{"compound": "orthorhombic copper metagermanate", "space_group": "Pmma", "method": "r2SCAN+U+rVV10", "maximum on-site magnetic moment [μ_B]": 0.73, "μ_0M_s [T]": 0.00, "min(E_non-FM) − EFM [meV per magnetic atom]": -14}
{"compound": "Fe9 Sn1", "space_group": "Cmmm", "method": "r2SCAN meta-GGA", "maximum on-site magnetic moment [μ_B]": 2.84, "μ_0M_s [T]": 2.19, "magnitude of the spin polarization at the Fermi level [%]": 42, "min(E_non-FM) − EFM [meV per magnetic atom]": 55}
{"compound": "Co3 N5 W1", "space_group": "P3m1", "method": "r2SCAN meta-GGA", "remark": "the magnetic order is undecided", "maximum on-site magnetic moment [μ_B]": 2.39, "μ_0M_s [T]": 0.05, "magnitude of the spin polarization at the Fermi level [%]": 7}
{"compound": "Fe2 Ga4 Ni1", "space_group": "I4/mmm", "method": "r2SCAN meta-GGA", "maximum on-site magnetic moment [μ_B]": 2.35, "μ_0M_s [T]": 0.00, "magnitude of the spin polarization at the Fermi level [%]": 0.00, "min(E_non-FM) − EFM [meV per magnetic atom]": -165}